Calculated properties

the first intermediate in the aqueous cleavage of the Si-C bond of SiF3-CH2SiH3 (a cluster model of SiC or SiCO) by water (helped by ethylenediamine), 3 further explicit waters, etchant at 1 mol/L, associative path; at this point: adduct by ωB97M-V/SMD//B3LYP-D4 → Wiberg bond index of the Si–C bond to the leaving group 0.75, IAO atomic charge at the Si centre 1.89 e, IAO partial charge of the leaving carbon atom -1.12 e, Wiberg bond index of the newly formed Si–O bond 0.72
second intermediate in the aqueous cleavage of the Si-C bond of SiF3-CH3 (a cluster model of a low-k organosilicate) by water, 6 further explicit waters, in pure water, associative path; at this point: adduct by ωB97M-V/SMD//B3LYP-D4 → Wiberg bond index of the Si–C bond to the leaving group 0.78, IAO atomic charge at the Si centre 1.90 e, IAO partial charge of the leaving carbon atom -0.94 e, Wiberg bond index of the newly formed Si–O bond 0.69
intermediate in the aqueous cleavage of the Si-C bond of SiH-CH2 at a corner of the cage Si4(CH2)6, whose other corners bear H (a cluster model of SiC) by water, 3 further explicit waters, in pure water, associative path; at this point: adduct by ωB97M-V/SMD//B3LYP-D4 → Wiberg bond index of the Si–C bond to the leaving group 0.76, IAO atomic charge at the Si centre 1.29 e, IAO partial charge of the leaving carbon atom -1.08 e, Wiberg bond index of the newly formed Si–O bond 0.55
first transition state in the aqueous cleavage of the Si-C bond of SiF3-C2H5 (a cluster model of a low-k film, as made or after a plasma) by acid hydrolysis with H3O⁺, 3 further explicit waters, etchant at 1 mol/L, associative path; at this point: Si-O forms by ωB97M-V/SMD//B3LYP-D4 → Wiberg bond index of the Si–C bond to the leaving group 0.81, IAO atomic charge at the Si centre 1.95 e, IAO partial charge of the leaving carbon atom -0.74 e, WBI of the forming Si–O bond 0.23